Computed values

Formula & Symmetry & System & Functional & Remark & Result \\
\hline
4H-silicon carbide & - & C-on-Si antisite defect complexed with Cl substituting for C (C_Si–Cl_C), hexagonal C site plus cubic (k) Si site, M(q = 0) = 1 μ_B, M(q = -1) = 0 μ_B & r2SCAN meta-GGA & the same atoms are lower as another defect; depends on the cell's size; such barriers missed their lab check, and real ones can be far lower & classical barrier for electron capture at charge state 0 (configuration-coordinate diagram) 0.07 eV; activation barrier for capture of an electron at charge 0, Marcus model 0.07 eV; Marcus barrier for hole capture in charge state -1 2.25 eV \\
baddeleyite-type hafnium dioxide & - & Sr substituting for Hf complexed with an interstitial Li atom (Sr_Hf–Li_i), total magnetic moment 0 μB for q = +1 and 1 μB for q = 0 & HSE06 hybrid DFT & one charge is never the lowest (negative U); the carrier changes its orbital on the way; one vibration describes it poorly; the host also self-traps holes; such barriers missed their lab check, and real ones can be far lower & classical barrier for hole capture at charge state 0 (configuration-coordinate diagram) 1.18 eV \\
zincblende gallium(III) arsenide & - & interstitial Rh atom (Rh_i), total magnetic moment 2 μB for q = +1 and 1 μB for q = 0 & HSE06 hybrid DFT & from an extrapolated curve; such barriers missed their lab check, and real ones can be far lower & classical barrier for hole capture at charge state 0 (configuration-coordinate diagram) 0.38 eV \\
wurtzite GaN & P63mc & Ca on Ga's site next to a vacancy of Ga, net spin 1 μB at charge +1 and 0 μB at charge 0 & HSE06 hybrid DFT & the same atoms are lower as another defect; such barriers missed their lab check, and real ones can be far lower & classical barrier for electron capture at charge state +1 (configuration-coordinate diagram) 0.94 eV; activation barrier for capture of an electron at charge +1, Marcus model 1.10 eV \\
B1 magnesia & - & Re substituting for Mg (Re_Mg), total magnetic moment 3 μB for q = +2 and 2 μB for q = +1 & r2SCAN meta-GGA & from an extrapolated curve; such barriers missed their lab check, and real ones can be far lower & classical barrier for electron capture at charge state +2 (configuration-coordinate diagram) 0.60 eV \\
diamond-cubic Ge & Fd-3m & vacancy of Ge next to interstitial Li, net spin 2 μB at charge -1 and 1 μB at charge -2 & HISS & the spin is unsure; the carrier changes its orbital on the way; from an extrapolated curve; such barriers missed their lab check, and real ones can be far lower & classical barrier for electron capture at charge state -1 (configuration-coordinate diagram) 0.09 eV; activation barrier for capture of an electron at charge -1, Marcus model 0.13 eV; Marcus barrier for hole capture in charge state -2 0.04 eV \\
β-silicon nitride & - & Tc substituting for Si (Tc_Si), total magnetic moment 2 μB for q = +1 and 1 μB for q = 0 & r2SCAN meta-GGA & such barriers missed their lab check, and real ones can be far lower & classical barrier for hole capture at charge state 0 (configuration-coordinate diagram) 0.26 eV; Marcus barrier for hole capture in charge state 0 0.24 eV \\
C & Fd-3m & Pd on C's site, net spin 3 μB at charge -1 and 2 μB at charge -2 & HSE06 hybrid DFT & such barriers missed their lab check, and real ones can be far lower & classical barrier for electron capture at charge state -1 (configuration-coordinate diagram) 0.00 eV; activation barrier for capture of an electron at charge -1, Marcus model 0.00 eV \\
sinoite (disilicon dinitride oxide) & - & N-on-O antisite defect (N_O), total magnetic moment 1 μB for q = 0 and 0 μB for q = -1 & HISS & from an extrapolated curve; such barriers missed their lab check, and real ones can be far lower & classical barrier for hole capture at charge state -1 (configuration-coordinate diagram) 0.53 eV \\
rutile SnO2 & P42/mnm & Ir on Sn's site, net spin 2 μB at charge +1 and 1 μB at charge 0 & HSE06 hybrid DFT & such barriers missed their lab check, and real ones can be far lower & classical barrier for electron capture at charge state +1 (configuration-coordinate diagram) 0.08 eV; activation barrier for capture of an electron at charge +1, Marcus model 0.08 eV; classical barrier for hole capture at charge state 0 (configuration-coordinate diagram) 0.42 eV; Marcus barrier for hole capture in charge state 0 0.41 eV \\
rutile titania & P42/mnm & Fe substituting for Ti (Fe_Ti), total magnetic moment 5 μB for q = -1 and 4 μB for q = -2 & HSE06 hybrid DFT & the carrier changes its orbital on the way; depends on the cell's size; from an extrapolated curve; such barriers missed their lab check, and real ones can be far lower & classical barrier for electron capture at charge state -1 (configuration-coordinate diagram) 0.00 eV \\
monoclinic ZrO2 & P21/c & Ir on Zr's site, net spin 2 μB at charge +1 and 1 μB at charge 0 & HSE06 hybrid DFT & the spin is unsure; the host also self-traps holes; from an extrapolated curve; such barriers missed their lab check, and real ones can be far lower & classical barrier for hole capture at charge state 0 (configuration-coordinate diagram) 0.28 eV \\
beta-Ga2O3 & C2/m & Ca on Ga's site next to a vacancy of Ga, on the Ga site with 4 O neighbours at a mean 1.84 Å and the Ga site with 6 O neighbours at a mean 2.00 Å, net spin 0 μB at charge -2 and 1 μB at charge -3, in a metastable form at charge -2 & HISS & one charge is never the lowest (negative U); may be a broken-symmetry spin state; the pair isn't bound at some charges; an unsure charge correction; the carrier's state changes on the way, so the curve is extrapolated; from an extrapolated curve; such barriers missed their lab check, and real ones can be far lower & classical barrier for electron capture at charge state -2 (configuration-coordinate diagram) 0.40 eV \\
alpha-calcium fluoride & - & Na substituting for Ca (Na_Ca), total magnetic moment 1 μB for q = 0 and 0 μB for q = -1 & HSE06 hybrid DFT & such barriers missed their lab check, and real ones can be far lower & classical barrier for electron capture at charge state 0 (configuration-coordinate diagram) 1.58 eV \\
h-boron nitride & P63/mmc & C substituting for B (C_B), total magnetic moment 1 μB for q = 0 and 0 μB for q = -1 & DD-r²SCAN & such barriers missed their lab check, and real ones can be far lower & classical barrier for electron capture at charge state 0 (configuration-coordinate diagram) 0.00 eV; activation barrier for capture of an electron at charge 0, Marcus model 0.02 eV \\
wurtzite ZnO & P63mc & Cu on Zn's site next to a vacancy of O, net spin 1 μB at charge 0 and 0 μB at charge -1 & DD-r²SCAN & one charge is never the lowest (negative U); the carrier changes its orbital on the way; from an extrapolated curve; such barriers missed their lab check, and real ones can be far lower & classical barrier for hole capture at charge state -1 (configuration-coordinate diagram) 0.51 eV \\